* cubic BaTiO₃, Pmmm initial structure: SevenNet-0 (machine-learned potential) energy relative to the P4mm phase 12.15 meV per atom
* cubic perovskite PbTiO₃, Pmmm initial structure: revPBE (remark: doubtful: it includes the strain energy of another functional's geometry) energy relative to the P4mm phase 36.96 meV per atom
* Ag-In compound AgIn [Pm3̄m, No. 221]: PBE+D3 (remark: doubtful: it includes the strain energy of another functional's geometry) energy relative to the P4mm phase 21.97 meV per atom
* cubic SrTiO3 [Pm-3m], started as Pm-3m: r²SCAN (remark: doubtful: it includes the strain energy of another functional's geometry) energy relative to the P4mm phase 0.07 meV per atom
* barium tin titanium oxide (Ba₂SnTiO₆) [P4mm, No. 99], relaxed from Pm: LDA (remark: doubtful: it includes the strain energy of another functional's geometry) energy relative to the P4mm phase 0.03 meV per atom
* L10 NiFe [P4/mmm]: PBEsol (remark: doubtful: it includes the strain energy of another functional's geometry) energy relative to the P4mm phase -33.27 meV per atom
* sodium bismuth oxide (NaBiO₂) [C2/m, No. 12]: r²SCAN (remark: doubtful: it includes the strain energy of another functional's geometry) energy relative to the P4mm phase -37.37 meV per atom
* CuSbSe₂ [P2₁/m, No. 11]: r2SCAN+rVV10 (remark: doubtful: it includes the strain energy of another functional's geometry) energy relative to the P4mm phase -126.5 meV per atom
* cubic perovskite KNbO₃: PBEsol energy relative to the P4mm phase 7.93 meV per atom
* WTeO6 [Fm-3m]: LDA (remark: doubtful: it includes the strain energy of another functional's geometry) energy relative to the P4mm phase -11.28 meV per atom
* barium zirconium titanium oxide (Ba₂ZrTiO₆) [Fm3̄m, No. 225]: r²SCAN (remark: doubtful: it includes the strain energy of another functional's geometry) energy relative to the P4mm phase -1.97 meV per atom
* AgBiO2 [C2/m]: r²SCAN (remark: doubtful: it includes the strain energy of another functional's geometry) energy relative to the P4mm phase -182.9 meV per atom
* cubic PbZrO₃, Pm-3m starting model: PBE (remark: doubtful: it includes the strain energy of another functional's geometry) energy relative to the P4mm phase 37.32 meV per atom
* palladium platinum germanide (PdPtGe₂) [Pmc2₁, No. 26]: PBE (remark: doubtful: it includes the strain energy of another functional's geometry) energy relative to the P4mm phase -68.99 meV per atom
* cubic CaTiO3 [Pm-3m]: r²SCAN energy relative to the P4mm phase 11.07 meV per atom
* CaPbNb2O6 [Amm2]: MACE-MPA-0 (machine-learned potential) energy relative to the P4mm phase 1.91 meV per atom